First-principles data

1. vacant O site near the boundary between non-crystalline Al₂O₃ and non-crystalline InGaZnO₄, 0.2 Å into the amorphous InGaZnO4 from interface 1, at a site bonded to 1 Al + 1 Ga + 1 Zn: r2SCAN meta-GGA (remark: one site in one model; a metastable level in HSE06; the glass itself may hold the carrier; the same calculation in HSE06 missed its lab check) transition level above valence band of amorphous InGaZnO4 (+1/0) 1.24 eV
2. triply charged cation [Fe(NH₂OH)(H₂O)₅]³⁺ in water, octahedral, sextet, ligand bound by 1 O on N, protonated at amine N; ligand, in any protonation state: hydroxylamine: ωB97M-V/SMD//B3LYP-D4 with 12 explicit outer waters total intrinsic atomic orbital charge on the outer waters 0.90 e
3. Pca2₁ ZrO₂ with 6.25% Ga on cation sites, compensated by vacancies on 1.56% of O sites, (111) film at 0% biaxial strain, one quasi-random Zr30Ga2O63 cell: DFT-LDA (remark: not checked against measurements) mean static permittivity (at fixed strain) 28.2, static permittivity normal to the film (at fixed strain) 29.8, mean optical permittivity 5.42, static permittivity along the long axis a (at fixed strain) 21.4, static permittivity along b (at fixed strain) 27.5, static permittivity along the polar axis c (at fixed strain) 35.6
4. the first intermediate in the aqueous cleavage of the Si-N bond of Si(NHSiH3)(OSiH3)(OH)-NHSiH3 (a cluster model of silicon oxynitride) by HF with H3O⁺, 3 further explicit waters, etchant at 1 mol/L, its parts already together, associative path; at this point: adduct: ωB97M-V/SMD//B3LYP-D4 Si-N Wiberg bond order (bond to the leaving group) 0.41, intrinsic atomic orbital charge on the central Si 1.84 e, intrinsic atomic orbital charge on the leaving N -0.94 e, Si-F Wiberg bond order (new bond) 0.49
5. non-crystalline InGaZnO₄, O atom (bonded to 1 In, 1 Ga and 2 Zn; 3.28 Å from the defect) at interstitial H (charge -1; as H on metal; nearest metals Zn at 1.7 Å, Ga at 1.9 Å, In at 3.0 Å, In at 3.3 Å and Zn at 3.4 Å): r2SCAN meta-GGA (remark: not checked against measurements; a learned potential made the glass; usually not the lowest form at this charge; without the cell's charged background, about 0.2 eV higher per unit of positive charge; with the core hole its sign may differ) initial-state O 1s binding-energy shift (relative to its element's mean in the defect-free film) -0.34 eV, initial-state O 1s binding-energy shift (relative to the same atom without the defect) -0.10 eV
6. 2H-MoS2 in P63/mmc, Ce on Mo's site: DD-RSH-CAM (remark: not checked against measurements) zero phonon line (electron capture at charge -1) 0.76 eV, relaxation energy (electron capture at charge -1) 0.02 eV, emission peak if radiative (electron capture at charge -1) 0.74 eV, emission width at 300 K (electron capture at charge -1) 0.08 eV
7. Cl-terminated Si(100)-(2×1) (one Cl per dimer atom), C atom (in C2H4O; bonded to 3 H and C) of reacted MeCHO (inserted into a surface Si-Si bond), coverage 0.85 per nm²: PBEsol ΔSCF on r2SCAN+rVV10 geometries (remark: not checked against measurements; other products may be lower) core-level C 1s binding-energy shift (relative to C bonded to 3 H and C in gaseous MeCHO) -1.63 eV
8. monoclinic (P21/c) Hf0.5Zr0.5O2 with Sr on 3.12% of the cation sites and compensating vacancies on 1.56% of the O sites, clamped to the polar phase's (111) plane at +3% biaxial strain, in its own lowest orientation, one quasi-random Zr16Hf15SrO63 cell: r2SCAN+rVV10 volume per cation site 34.26 Å³, mean in-plane stress (positive if tensile) 0.7 GPa
9. hexagonal close-packed ruthenium (0001) with 7.9 × 10¹⁸ carbon atoms per m², deposited randomly and annealed, mean of 2 samples, 101 Å² surface cell: PBEsol + Boltzmann transport (remark: the same calculation in r2SCAN missed its lab check) diffuseness 1 - p of electron scattering (share of drift momentum lost, 0 if specular) 0.812, added resistivity times thickness per surface of a thick film 5.84 μΩ cm nm
10. the reaction RhCl(PF3)* → Rh(PF3)* + Cl* on Si-terminated MnP-type RhSi(011) (axes b < a < c): harmonic transition-state theory on r2SCAN+rVV10//rev-vdW-DF2 (remark: the same calculation in rev-vdW-DF2 missed its lab check on barriers) log10 of the forward rate constant in s⁻¹ (200 °C) 8.2, log10 of the forward rate constant in s⁻¹ (300 °C) 9.0, log10 of the forward rate constant in s⁻¹ (400 °C) 9.6, log10 of the backward rate constant in s⁻¹ (300 °C, per site at unit coverages) 7.8
11. 3C-GaP, point defect Cl_P: DD-RSH-CAM (remark: a further charge may be stable) highest stable charge 2 e
12. Cu atom dissolved interstitially in amorphous W₅₀Si₂₀N₃₀, relaxed from the largest voids, mean over sites: RPBE on r2SCAN geometries (remark: not checked against measurements; a learned potential made the glass; the glass settled further at some sites) solution energy (against bulk Cu) 0.80 eV
13. rutile SnO2 in P42/mnm, Ga on Sn's site, charge +1, spin 1, about C2v symmetry, nucleus: Sn with 6 O at 2.05 to 2.09 Å, 4.86 Å from the atom with the most spin, mean of 4 alike: r2SCAN on HSE06 geometries (remark: the isotropic part lacks core polarization) isotropic ¹¹⁹Sn hyperfine coupling a 11.1 MHz, axial ¹¹⁹Sn hyperfine coupling b (A∥ = a + 2b) -0.24 MHz
14. unmodified (1̄11) face of monoclinic-phase HfO₂, reaction Hf(OiPr)* + iPrOH(g) → Hf(OiPr)2* + H* (on O) at a top Hf atom (originally bonded to 6 O), 1.31 nm² cell: HSE06-D3(BJ)//r2SCAN+rVV10 (remark: not checked against measurements) reaction energy of the ligand's uptake -1.75 eV
15. MgO in Fm-3m, Pb on Mg's site: r2SCAN with HSE06 band edges (remark: spin-orbit coupling matters here, and is left out; the host's gap may be too narrow) transition level above valence band (+1/0) 3.15 eV, transition level below conduction band (+1/0) 3.39 eV
16. pristine α-Al₂O₃(0001), C atom (bonded to H and 2 C) of intact adsorbed acetylacetone (enol), coverage 0.73 per nm²: r2SCAN ΔSCF on r2SCAN+rVV10 geometries (remark: at best metastable, as a reacted form is lower; less sure, as electrons probably drifted into a level that the hole pulls down) core-level C 1s binding energy (from the vacuum level of the adsorbate-free surface, calibrated to one measured line) 290.62 eV